Simulation summary

| compound | symmetry | system | theory | result |
|---|---|---|---|---|
| TaVN₂ | Imm2 | -1.5% strain applied along the [010] axis | PBE | energy relative to the unstrained structure 5.706 meV atom⁻¹; uniaxial normal stress (compression negative) -12.17 GPa |
| YIn₂Ga₉N₁₂ | P1 | (010) in-plane biaxial strain of +3% | MACE-MPA-0 (machine-learned potential) | energy relative to the unstrained structure 17.40 meV atom⁻¹; average of the two in-plane principal stresses (tension taken as positive) 6.984 GPa |
| In₂PSb | P3m1 | (0001) in-plane biaxial strain of -0.5% | MACE-MPA-0 (machine-learned potential) | energy relative to the unstrained structure 0.475 meV atom⁻¹; average of the two in-plane principal stresses (tension taken as positive) -0.492 GPa |
| La₂ZrTiO₇ | Cmc2₁ | +1% strain applied along the [100] axis | PBEsol | energy relative to the unstrained structure 0.448 meV atom⁻¹; uniaxial normal stress (compression negative) 1.826 GPa |
| Pt₂Ni₂SiGe₃ | Pm | (001) in-plane biaxial strain of +2% | MACE-MPA-0 (machine-learned potential) | energy relative to the unstrained structure 6.958 meV atom⁻¹; average of the two in-plane principal stresses (tension taken as positive) 3.662 GPa |
| Pb2TeS | R-3m | +2% uniaxial strain along [11-20], other dimensions held | MACE-MPA-0 (machine-learned potential) | energy relative to the unstrained structure 2.607 meV atom⁻¹; uniaxial normal stress (compression negative) 1.315 GPa |
| InGa₂AlO₆ | R3 | (0001) in-plane biaxial strain of +0.75% | PBE | energy relative to the unstrained structure 1.387 meV atom⁻¹; average of the two in-plane principal stresses (tension taken as positive) 3.102 GPa |
| InGa₃N₄ | P3m1 | (0001) in-plane biaxial strain of -0.5% | PET-OMAD-S (machine-learned potential) | energy relative to the unstrained structure 0.689 meV atom⁻¹; average of the two in-plane principal stresses (tension taken as positive) -1.763 GPa |
| B4 zinc oxide | - | +0.75% strain applied along the [112̄0] axis | Tersoff (force field) | energy relative to the unstrained structure 0.218 meV atom⁻¹; uniaxial normal stress (compression negative) 0.683 GPa |
| w-boron nitride | - | (0001) in-plane biaxial strain of -2.25%, no out-of-plane cell relaxation | PBEsol | energy relative to the unstrained structure 22.25 meV atom⁻¹; average of the two in-plane principal stresses (tension taken as positive) -27.33 GPa |
| Ta₃Ru₂Rh₂Co₅ | Pmm2 | (001) in-plane biaxial strain of +3%, no out-of-plane cell relaxation | MACE-MPA-0 (machine-learned potential) | energy relative to the unstrained structure 37.65 meV atom⁻¹; average of the two in-plane principal stresses (tension taken as positive) 13.78 GPa |
| GaAlN₂ | Pm | (010) in-plane biaxial strain of -2.4% | PET-MAD-S 1.6 (machine-learned potential) | energy relative to the unstrained structure 15.67 meV atom⁻¹; average of the two in-plane principal stresses (tension taken as positive) -9.666 GPa |
| WMoS₂Se₂ | P6̄m2 | (0001) in-plane biaxial strain of -3% | PBE+D3(BJ) | energy relative to the unstrained structure 29.37 meV atom⁻¹; average of the two in-plane principal stresses (tension taken as positive) -8.774 GPa |
| antifluorite potassium telluride | - | +4.5% shear, axes [001] and [110] | LDA | energy relative to the unstrained structure 1.898 meV atom⁻¹; shear stress 0.329 GPa |
| germanium selenide (GeSe) | - | freestanding sheet, -1.5% in-plane biaxial strain | PBE | energy relative to the unstrained structure 3.032 meV atom⁻¹; average in-plane stress (tensile positive) -0.803 N/m |
| marcasite-type RuSb2 | Pnnm | -2.4% biaxial strain in the (001) plane | PET-MAD-S 1.6+D3(BJ) (machine-learned potential) | energy relative to the unstrained structure 27.73 meV atom⁻¹; average of the two in-plane principal stresses (tension taken as positive) -9.098 GPa |